{"formula": "β-Ga2O3", "case": "substitutional F on the O site complexed with substitutional Li on the Ga site (F_O–Li_Ga), charge +1, spin 1, on the Ga site with 4 O at a mean 1.84 Å and the O site with 3 Ga at a mean 1.91 Å, about Cs symmetry, nucleus: Ga with 6 O at 1.93 to 2.07 Å, 2.01 Å from the atom with the most spin, mean of 2 alike", "xc": "hybrid DFT (HSE06)", "remark": "the sign means little, as η is near 1", "⁶⁹Ga quadrupole coupling constant [MHz]": 10.6, "nuclear quadrupole coupling asymmetry η": 0.95}
{"formula": "wurtzite GaN", "sg": "P63mc", "case": "substitutional Mn on the Ga site complexed with a missing N atom (Mn_Ga–v_N), charge -1, spin 2, about C1 symmetry, nucleus: Ga with 4 N at 1.92 to 1.96 Å, 5.36 Å from the atom with the most spin", "xc": "PBEsol on HSE06 geometries", "remark": "may be spin-contaminated", "⁶⁹Ga quadrupole coupling constant [MHz]": -5.66, "Voronoi spin population of the atom [electrons]": -0.004}